DFT results

Ba3LaO4 (C2/m), -3% biaxial strain in the (001) plane / SevenNet-0 (machine-learned potential) (remark: without LO-TO splitting) / highest optical phonon frequency at Γ 327 1/cm
Hf5Al (Cmmm) / DFT-r2SCAN / average volume per atom 21.0 Å³/atom
MoPd3 (I4/mmm) / SevenNet-0 (machine-learned potential) / Hill shear modulus 37.39 GPa / Hill-averaged Young's modulus 105.4 GPa / elastic stiffness constant C11 212.3 GPa / elastic stiffness constant C12 194.8 GPa / elastic stiffness constant C13 175.5 GPa / elastic stiffness constant C33 240.9 GPa
NaAu3TiS4 (P-43m) / LAK / average volume per atom 24.5 Å³/atom